Calculated properties

| compound | symmetry | case | method | remark | result | expt. |
|---|---|---|---|---|---|---|
| Rh$_4$Pt$_3$ | Imm2 | - | DFT (PBEsol) | - | lattice constant a 2.714 Å; lattice constant b 3.831 Å; lattice constant c 19.04 Å; density 16.72 g/cm³; mean distance to the nearest neighbour 2.673 Å | - |
| Li$_3$AgF$_6$ | R3 | - | DFT-LDA | doubtful: it includes the strain energy of another functional's geometry | formation energy -2.28 eV per atom | - |
| Li3PO4 | I-42m | - | r2SCAN-L | - | formation energy -2.48 eV per atom | Li3PO4 (phase not stated): formation enthalpy = -2095.8 kJ/mol (298.15 K) |
| Cu$_6$SnMoS$_8$ | F-43m | at 4 GPa | DFT (PBEsol) | - | hole mass (harmonic mean over directions) 0.385 m_e | - |
| NbW$_3$S$_4$Se$_4$ | P-6m2 | biaxially strained by -1% in the (0001) plane | HSE06+D3(BJ) | - | density of states within about 0.4 eV of the Fermi level 0.167 states/eV per atom | - |
| hedenbergite (CaFeSi$_2$O$_6$) | - | treated as non-magnetic | r2SCAN meta-GGA | doubtful: the reference from which the result counts may be unsound | energy relative to the ferromagnetic start 1162 meV per Fe atom | - |
| PbMn$_2$Cl$_6$ | P-31m | - | PBEsol+SOC | - | largest spin moment on one atom 4.420 μB; largest orbital moment on one atom, in size 0.008 μB | - |
| Ba$_2$Ru$_2$O$_7$ | Fd-3m | - | SevenNet-0 (machine-learned potential) | - | volume 14.4 Å³ per atom | - |